Simulation summary

We ran DFT-r2SCAN on a neutral Cr-on-Na antisite in sodium chromium oxide [C2/m, no. 12] (32 atoms/cell) and found that its calculated occupied-unoccupied gap is 0.033 eV. When AlGaInP3 [Cm, no. 8] is calculated with HSE06@PBE, the calculated direct band gap is 2.251 eV. We ran MEAM (force field) on CoCu [C2/m] (remark: without LO-TO splitting) and found that its highest optical phonon frequency at Γ is 238 cm⁻¹. We ran PBE+D3 on a neutral F interstitial in BaMg2Bi2 [P-3m1] (under +1.5% of biaxial strain in the (0001) plane, 30-atom cell, from the pure elements) (remark: doubtful: it includes the strain energy of another functional's geometry) and found that its formation energy E_f is -3.88 eV. We ran PET-OMAD-S (machine-learned potential) on TiAl2MgN4 [P-6m2, no. 187] and found that its G_VRH is 87.22 GPa, its Young's modulus (Voigt–Reuss–Hill average) is 226.4 GPa, its C11 is 323.9 GPa, its C12 is 229.8 GPa, its C13 is 70.91 GPa and its C33 is 319.8 GPa. We ran DFT-r2SCAN on the (0 0 1) face of beta-nickel diarsenide (8.9 Å thick film) and found that its density of states N(E) averaged over approximately EF ± 0.2 eV is 0.468 states/eV per atom. We ran DFT-r2SCAN on the (0 0 1) face of NbPSe [Immm, no. 71] (6.2 Å thick film) and found that its calculated electronic band gap is 0.00 eV. We ran DFT-PBEsol on SnZrSrBaO6 [F-43m, no. 216] and found that its highest zone-center phonon frequency of the computed cell is 794.4 cm⁻¹.